According to r2SCAN meta-GGA, FrLiPbO3 [P21/m] has an electrons per atom (filled shells, Pb 6s) of 1.0, a band centre from the valence band top (filled shells, Pb 6s) of -6.46 eV, an electrons per atom (filled shells, Pb 6p) of 0.9, a band centre from the valence band top (filled shells, Pb 6p) of -2.69 eV, an electrons per atom (filled shells, O 2p) of 5.1 and a band centre from the valence band top (filled shells, O 2p) of -1.26 eV.

According to r²SCAN+rVV10, Mg3In2F8 [C2/m] has an elastic constant (C46) of -6.5 GPa.